First-principles data

DFT (PBE) run on Li2TiMoO6 (R3), -1.5% biaxial strain in the (11-20) plane finished: lattice parameter c = 13.56 Å, ρ_calc = 4.148 g cm⁻³, average distance from each atom to its closest neighbor = 1.860 Å, shortest Mo nearest-neighbour distance = 1.799 Å, maximum first-shell Mo–neighbour separation r_max = 1.817 Å, strain perpendicular to the (11-20) plane = 0.976 %
DFT (r2SCAN) run on PtNiSi (F-43m, #216) finished: formation energy per atom = -0.18 eV atom⁻¹